Calculated properties

## amorphous HfO₂ surface with 6.7 F atoms per nm², reaction Hf(MeCp)2Me(OMe) → Hf(MeCp)2(OMe)* + Me* (Hf(MeCp)2Me(OMe) = methoxo(methyl)bis(methylcyclopentadienyl)hafnium), 1.19 nm² cell, gas at 10 Pa
transition-state theory on optB88-vdW//r2SCAN+rVV10 results
remark: r2SCAN+rVV10 missed its lab check on sticking probabilities; a lower path may exist; crowded by its periodic images; one patch of a glass that a learned potential made; the product can fall back, so it assumes a further step that takes 1 s; the slab has a lower form
log10 of the net rate per site in s⁻¹ at 150 °C, ignoring competing reactions: -4.9
log10 of the net rate per site in s⁻¹ at 250 °C, ignoring competing reactions: -3.9
log10 of the net rate per site in s⁻¹ at 350 °C, ignoring competing reactions: -4.4
log10 of the net rate per site in s⁻¹ at 450 °C, ignoring competing reactions: -6.0

## OH-terminated amorphous SiO₂ (4.1 OH nm⁻²), reaction O-H* + HfCl4 → O-HfCl3* + HCl at a full inhibitor layer of (tert-butyl)(dimethylamino)dimethylsilane (bound by SiMe2(tBu)(NMe2) + H* → SiC6H15* + C2H7N; 2.1 per nm²), less one molecule per cell,, 1.45 nm² cell, gas at 10 Pa
transition-state theory on rev-vdW-DF2//r2SCAN+rVV10 results
remark: not checked against measurements; one patch of a glass that a learned potential made; the slab has a lower form; with estimated vibrations
log10 of the net rate per site in s⁻¹ at 150 °C, ignoring competing reactions: 3.1
log10 of the net rate per site in s⁻¹ at 250 °C, ignoring competing reactions: 2.3
log10 of the net rate per site in s⁻¹ at 350 °C, ignoring competing reactions: 1.8

## pristine W(110), reaction Zr(NMe2)4 → Zr(NMe2)3* + NMe2* (Zr(NMe2)4 = tetrakis(dimethylamido)zirconium) at a full inhibitor layer of butanethiol (bound by BuSH → C4H9S* + ½ H2; 6.1 per nm²), 1.48 nm² cell, gas at 10 Pa
transition-state theory on optB88-vdW//r2SCAN+rVV10 results
remark: not checked against measurements; a surface atom is drawn up, over an unknown barrier; from a constrained structure, not a true saddle; the final products' energy is unknown; with estimated vibrations
log10 of the net rate per site in s⁻¹ at 150 °C, ignoring competing reactions: -99.9
log10 of the net rate per site in s⁻¹ at 250 °C, ignoring competing reactions: -82.1
log10 of the net rate per site in s⁻¹ at 350 °C, ignoring competing reactions: -69.9

## clean TiN(100), reaction [C4H9S]* + NiCp2 → C5H5* + [C4H9S]Ni(C5H5) (NiCp2 = bis(cyclopentadienyl)nickel) at a full inhibitor layer of butanethiol (bound by BuSH → C4H9S* + ½ H2; 5.6 per nm²), 1.78 nm² cell, gas at 10 Pa
transition-state theory on rev-vdW-DF2//r2SCAN+rVV10 results
remark: not checked against measurements; from a constrained structure, not a true saddle; the final products' energy is unknown; the reference layer relaxed to a lower form; with estimated vibrations
log10 of the net rate per site in s⁻¹ at 150 °C, ignoring competing reactions: -62.5
log10 of the net rate per site in s⁻¹ at 250 °C, ignoring competing reactions: -50.5
log10 of the net rate per site in s⁻¹ at 350 °C, ignoring competing reactions: -42.3

## pristine Mo(110), reaction C5H15N2Si* → CH3* + C4H12N2Si* at a full inhibitor layer of tris(dimethylamino)(methyl)silane (bound by SiMe(NMe2)3 → SiC5H15N2* + C2H6N*; 1.3 per nm²), 1.54 nm² cell
transition-state theory on r2SCAN+rVV10 results
remark: this method missed its lab check on layers' densities and losses; a higher saddle may lie on the way; faster ways of decomposing weren't searched; the product can fall back, so it assumes a further step that takes 1 s; the products may lie far above their lowest places; with estimated vibrations
log10 of the net rate per site in s⁻¹ at 150 °C, ignoring competing reactions: -3.3
log10 of the net rate per site in s⁻¹ at 250 °C, ignoring competing reactions: -2.8
log10 of the net rate per site in s⁻¹ at 350 °C, ignoring competing reactions: -2.5
log10 of the net rate per site in s⁻¹ at 450 °C, ignoring competing reactions: -2.3

## amorphous Al₂O₃ (7.2 OH per nm²) that has undergone O-H* + MoOF₄ → O-MoOF₃* + HF, reaction MoOF3* + H2 → MoHF3(OH)*, 1.11 nm² cell, gas at 10 Pa
transition-state theory on ωB97M-V//r2SCAN+rVV10 results
remark: not checked against measurements; a lower path may exist; one patch of a glass that a learned potential made; the product can fall back, so it assumes a further step that takes 1 s; the slab has a lower form; with estimated vibrations
log10 of the net rate per site in s⁻¹ at 150 °C, ignoring competing reactions: -23.8
log10 of the net rate per site in s⁻¹ at 250 °C, ignoring competing reactions: -20.6
log10 of the net rate per site in s⁻¹ at 350 °C, ignoring competing reactions: -19.2
log10 of the net rate per site in s⁻¹ at 450 °C, ignoring competing reactions: -18.2

## pristine Ru(0001), reaction [C6H5S]* + HfCp(NMe2)3 → NMe2* + [C6H5S]Hf(C5H5)(NMe2)2* (HfCp(NMe2)3 = (cyclopentadienyl)tris(dimethylamido)hafnium) at a full inhibitor layer of benzenethiol (bound by PhSH → C6H5S* + ½ H2; 1.9 per nm²), 1.57 nm² cell, gas at 10 Pa
transition-state theory on optB88-vdW//r2SCAN+rVV10 results
remark: not checked against measurements; an unconfirmed saddle; the product can fall back, so it assumes a further step that takes 1 s; with estimated vibrations
log10 of the net rate per site in s⁻¹ at 150 °C, ignoring competing reactions: -20.3
log10 of the net rate per site in s⁻¹ at 250 °C, ignoring competing reactions: -19.6
log10 of the net rate per site in s⁻¹ at 350 °C, ignoring competing reactions: -19.7

## pristine Cu(111), reaction Ru(PhEt)(Et-chd) → Ru(Et-chd)* + PhEt* (Ru(PhEt)(Et-chd) = (1-ethyl-1,4-cyclohexadiene)(ethylbenzene)ruthenium), 1.48 nm² cell, gas at 10 Pa
transition-state theory on r2SCAN+rVV10 results
remark: this method missed its lab check on sticking probabilities; a by-product's leaving isn't counted; the product can fall back, so it assumes a further step that takes 1 s; the saddle may be that of another motion
log10 of the net rate per site in s⁻¹ at 150 °C, ignoring competing reactions: 2.8
log10 of the net rate per site in s⁻¹ at 250 °C, ignoring competing reactions: 2.7
log10 of the net rate per site in s⁻¹ at 350 °C, ignoring competing reactions: 0.5
log10 of the net rate per site in s⁻¹ at 450 °C, ignoring competing reactions: -1.2